First-principles data

When a freestanding (100)-oriented HfO2 thin film 5 cation layers thick, cut from the ferroelectric orthorhombic Pca2_1 phase (polar along c, both faces bare) is calculated with r2SCAN+rVV10 (remark: not checked against measurements), the mean bond length in cation plane 1 from each surface, averaged over both sides is 2.044 angstrom, the mean bond length in cation plane 2 from each surface, averaged over both sides is 2.104 angstrom and the mean bond length in cation plane 3 from each surface, averaged over both sides is 2.114 angstrom.